Computed values

With DFT-HSE06, we obtain for As on the O site in paratellurite (TeO₂) (remark: a further charge may be stable; not checked against measurements) a highest stable charge state of 3 e and a lowest stable defect charge state of -1 e.
Calculations on an isolated Cu adatom on Cu(100) with 0.25 ML of Ti substituted into the surface layer with transition-state theory on RPBE with PBEsol's prefactor (remark: not checked against measurements; the added element's arrangement is assumed; the prefactor is assumed, and may be tenfold off) yield an exchange frequency per pathway with a surface atom at 25 °C of 6e+07 s⁻¹, an exchange frequency per pathway with a surface atom at 100 °C of 5.9e+08 s⁻¹, an exchange frequency per pathway with a surface atom at 250 °C of 7.9e+09 s⁻¹ and an exchange frequency per pathway with a surface atom at 400 °C of 3.3e+10 s⁻¹.
With rev-vdW-DF2, we obtain for δ′-NbN in P63/mmc a closest Nb–Nb separation of 2.974 Å, a closest N–N separation of 2.779 Å and a d_min(N-Nb) of 2.209 Å.
Calculations on an inhibitor layer of trimethylamine (bound by NMe3 → C3H8N* + ½ H2) on bare tungsten(110) (lateral cell area: 1.48 nm²) with optB88-vdW//r²SCAN+rVV10 (remark: r2SCAN+rVV10 missed its lab check on layers' densities and losses; its electronic state is in doubt) yield a reaction energy per additional molecule on increasing the coverage from 1.3 to 2 nm⁻² of -0.90 eV, a reaction energy per additional molecule on increasing the coverage from 2 to 2.7 nm⁻² of -1.02 eV, a reaction energy per additional molecule on increasing the coverage from 2.7 to 3.4 nm⁻² of -0.11 eV and a reaction energy per additional molecule on increasing the coverage from 3.4 to 4 nm⁻² of 0.20 eV.
Calculations on HCl adsorbed on Si-terminated ZrSi2(021) (axes c < a < b) with detailed balance with unit sticking on rev-vdW-DF2 (remark: this method missed its lab check on binding energies; some starts fell apart, so it may be short-lived) yield a log10 k_des(200 °C) in s⁻¹ of 12.6, a log10 k_des(300 °C) in s⁻¹ of 12.9 and a log10 k_des(400 °C) in s⁻¹ of 13.1.
With B2GP-PLYP-D3(BJ)//ωB97X-D3(BJ), we obtain for Br⁺ fragment ion production via e⁻ + POBr₂ → POBr + Br⁺ + 2e⁻ in the gas phase (remark: not checked against measurements) a reaction threshold energy from thermochemistry at 0 K of 12.73 eV.
With rev-vdW-DF2, we obtain for the reaction Ru(EtCp)2* → Ru(EtCp)* + (EtCp)* on Ru(10-15) (remark: this method puts whole depositions too far uphill) an energy change of the surface reaction, each species adsorbed on its own of -2.40 eV.
Calculations on C on the N site in beta-Si₃N₄ in P6₃/m (most stable geometry for each charge state) with DFT-HSE06 (remark: its two charges lie on unlike sites or axes; not checked against measurements) yield an acceptor ionization energy (0/−1) of 2.05 eV, a dε(0/-1)/dP, referenced to the VBM of -3 meV/GPa and a pressure coefficient of EC − ε(0/-1) of 17 meV/GPa.
Calculations on an In atom (bonded to 5 O at 2.01 to 2.21 Å) in InGaZnO₄ (amorphous, low density, 5.24 g/cm³) (no defects, quench #2) with LAK on r²SCAN geometries (remark: such values missed their lab check, which had only other elements; a learned potential made the glass) yield a QCC C_Q for In-115 of -350 MHz.
With HSE06 (partly with r²SCAN force constants) + T-matrix and Boltzmann transport, we obtain for an interstitial B atom in 4H-SiC (4H host, 1×10²⁰ defects per cm³ in charge state +1, single-mode RTA at 300 K, scattering by free electrons and holes omitted) (remark: the same calculation in r2SCAN missed its lab check on dopants that give free carriers; the defect's scattering is probably a little low; from a small supercell, whose images affect the defect strongly) a frequency below which phonons carry 50% of the heat of 3.6 THz and a phonon MFP Λ at κ_cum/κL = 50% of 1200 nm.
Calculations on Ni on Si's site in NiSi in Pnma with PBEsol + defect scattering theory (remark: not checked against measurements) yield a Δρ0,avg/c in the dilute limit of 9.96 μΩ cm per at.%.
With CCSD(T)//ωB97X-D3(BJ), we obtain for the gas-phase dissociative electron attachment e⁻ + Si2H5(NiPr2) → SiH3SiHN(CH(CH3)2)2 + H⁻ (parent molecule: (diisopropylamino)disilane) (remark: not checked against measurements) a reaction threshold energy from thermochemistry at 0 K of 2.90 eV.
With DD-PBE0 on HSE06 geometries, we obtain for a Ge vacancy defect in α-quartz GeO₂ in P3₁21 (charge -3, spin 1/2, about C1 symmetry, nucleus: O with 2 Ge at 1.74 to 1.91 Å, part of the defect, 3.72 Å from the atom with the most spin) (remark: this charge is never the stable one) an isotropic part of the ¹⁷O hyperfine tensor of 0.00 MHz, a uniaxial hyperfine constant b of the oxygen-17 nucleus (A∥ = a + 2b) of -0.21 MHz, a ¹⁷O quadrupole coupling constant of -6.02 MHz and a local spin population from Voronoi analysis of 0.000 electrons.
With DFT-r2SCAN, we obtain for an O atom (bonded to 2 Ga and 1 Zn; 2.90 Å from the defect) at interstitial H (charge +1; as a hydroxyl; nearest metals Ga at 2.3 Å, Zn at 2.4 Å, Ga at 3.3 Å, Zn at 3.3 Å and Zn at 3.4 Å) in non-crystalline In–Ga–Zn oxide with [In]:[Ga]:[Zn] = 1:3:2 (remark: such values missed their lab check; a learned potential made the glass) a nuclear quadrupole coupling constant C_Q of ¹⁷O of 6.28 MHz and an EFG asymmetry parameter η of 0.27.
Calculations on SiH3 adsorbed on Si-terminated IrSi(011) (axes b < a < c) precovered with 3.2 (Cp) per nm² (simulation cell of 1.57 nm² in the surface plane) with rev-vdW-DF2 (remark: this method missed its lab check on clean surfaces) yield an energy of formation from SiH₄(g) and H₂(g) of -1.62 eV.
Calculations on the etch step (*Ge)(*GeH)(*Si)SiH + F2(g) → (*GeH)(*Si)SiHF + *GeF (F2 breaking the Si-Ge back bond) on (100) surface of Si₀.₅Ge₀.₅ in the 2×1 reconstruction with one H at each end of every dimer (Si site, nearest neighbors before the step: H 1.49 Å, Si 2.36 Å, Ge 2.40 Å, Ge 2.45 Å, bond broken: 2.40 Å, cell area: 1.22 nm²) with r²SCAN+rVV10 (remark: one random arrangement of the alloy) yield a bond length d_Si–F in the product for the bond formed in the reaction of 1.60 Å and a bond length d_Ge–F in the product for the bond formed in the reaction of 1.80 Å.
Calculations on isomerization of the cyclic adsorbate cyclo[C(C)CCHCHCH]* to ring-opened CCHCHCHCC* on Rh(211) with RPBE//rev-vdW-DF2 (remark: not checked against measurements) yield an energy change of the surface reaction, each species adsorbed on its own of -0.54 eV.
With a collision-limit estimate on PBE0-D3(BJ), we obtain for the gas-phase reaction [GaMe2(OH)]2 → 2 GaMe2(OH) (remark: not checked against measurements) a log10 of the upper-bound first-order rate constant (s⁻¹) in the high-pressure limit at 200 °C of 1.5, a log10 of the upper-bound first-order rate constant (s⁻¹) in the high-pressure limit at 300 °C of 4.7 and a log10 of the upper-bound first-order rate constant (s⁻¹) in the high-pressure limit at 400 °C of 7.0.
Calculations on one Cl2 molecule in carbon-doped oxide (SiCOH) with one CH3 for every three Si (amorphous Si₃₀C₁₀O₅₅H₃₀ model) with transition-state theory on rev-vdW-DF2 on r²SCAN+rVV10 geometries (remark: not checked against measurements; the glass is a bond-switching model; uncertain by an order of magnitude or more; a real film may be far more permeable; in some cells a lower path may be missing, or the top is approximate, as no saddle converged) yield a common logarithm of the infinite-dilution permeability in mol m⁻¹ s⁻¹ Pa⁻¹ at T = 200 °C (median of 5 supercells) of -21.6 and a common logarithm of the infinite-dilution permeability in mol m⁻¹ s⁻¹ Pa⁻¹ at T = 400 °C (median of 5 supercells) of -19.7.
Calculations on a C atom (bonded to 3 H and O) of intact adsorbed SiMe3(OMe) on pristine CoSi₂(111) terminated by a complete Si–Co–Si triple layer (coverage = 0.91/nm2) with PBEsol ΔSCF on r²SCAN+rVV10 geometries (remark: not checked against measurements) yield a core-level C 1s binding-energy shift (relative to C bonded to 3 H and O in gaseous SiMe3(OMe), after adding the adsorbate-free surface's work function) of -0.59 eV.
Calculations on the electron-induced dipolar dissociation of gaseous CFCl₂Br into Cl⁻ and CFClBr⁺ with r²SCAN-D4//ωB97X-D3(BJ) (remark: not checked against measurements) yield a reaction threshold energy from thermochemistry at 0 K of 7.58 eV.
Calculations on N_O in amorphous In-Ga oxide (In:Ga = 1:1) (n-type limit (EF at the CBM), chemical potentials set by ½N₂ and ½O₂, original first shell of the O site: Ga at 2.02 Å, In at 2.09, 2.17 and 2.33 Å) with DD-PBE0 (remark: a learned potential made the glass; not checked against measurements, and a related check on crystals missed; a single hole may be bound too weakly; one site in one model) yield an energy of formation for charge state 0 of 4.82 eV.
Calculations on Cr on the Ga site in wurtzite GaN (isotropic average, +1 charge state, 2 unpaired spins, electron-phonon scattering not included) with PBEsol (partly with r²SCAN force constants) + T-matrix and Boltzmann transport (remark: the same calculation in r2SCAN missed its lab check on dopants that give free carriers; the defect's scattering is probably a little low; leaves out scattering by the defect's spin or reorientation; the change in the bonds probably reaches beyond the atoms calculated; from a small supercell, whose images affect the defect strongly) yield a lattice heat conductivity for 1 × 10¹⁷ defects per cubic centimetre at 300 K of 224 W/(m·K), a κL at 300 K with 1 × 10¹⁸ defects/cm³ of 224 W/(m·K), a phonon thermal conductivity at 300 K and a defect density of 1 × 10¹⁹ cm⁻³ of 217 W/(m·K), a lattice contribution to the thermal conductivity at 300 K with 1 × 10²⁰ defects per cm³ of 176 W/(m·K) and a κL at 300 K with 1 × 10²¹ defects/cm³ of 97.4 W/(m·K).
Calculations on a freestanding 0.69-nm-thick (112)-oriented thin film of TiAl₃ in I4/mmm (D022 structure, 3 atomic layers, 300 K, current along [11-1], by projection on atomic spheres) with DFT-r2SCAN (remark: magnetic here, unlike the bulk, perhaps spuriously; functionals differ widely on its moments) yield a fraction of the ballistic conductance carried by layer 1 from the top (Al/Ti) of 36.2 % and a fraction of the ballistic conductance carried by layer 2 from the top (Al/Ti) of 27.6 %.